NaCu2N (space group P4/mmm, #123)
functional: GGA-PBEsol
remark: doubtful: the cell and its end members may not have kept one structure
energy of mixing from Cu3N and Na3N in the Pm-3m structure: -175.5 meV/atom

Na5CuN2 (space group I4/mmm, #139)
functional: GGA-PBEsol
remark: doubtful: the cell and its end members may not have kept one structure
energy of mixing from Cu3N and Na3N in the Pm-3m structure: -93.67 meV/atom